Computed values

compound	system	functional	remark	ν̃_harm [cm⁻¹]
bare α-quartz SiO2(0001), closed by siloxane bridges	band of the rock of CH3 bonded to N (mixed with the antisymmetric deformation of CH3 bonded to N; the highest in wavenumber of 4 such; one mode per cell) at the reacting site after the step SiMe3(NMe2) → SiMe3* + NMe2*, 1.4 nm² cell	rev-vdW-DF2	such values missed their lab check in r2SCAN+rVV10; the product may have lower forms	1267